compound & case & method & remark & mean bond length of O bound to 2 cations (at the surface) [Å] & mean Bader charge of O bound to 2 cations (at the surface) [e] & mean bond length of O bound to 3 cations (at the surface) [Å] & mean Bader charge of O bound to 3 cations (at the surface) [e] & mean bond length of O bound to 4 cations (at the surface) [Å] & mean Bader charge of O bound to 4 cations (at the surface) [e] \\
\hline
substrate-free HfO2 film 5 cation layers thick, cut parallel to the (111) plane of the monoclinic P21/c crystal & at +3% biaxial strain, bare & r2SCAN+rVV10 & not checked against measurements & 2.03 & -1.29 & 2.14 & -1.32 & 2.23 & -1.34 \\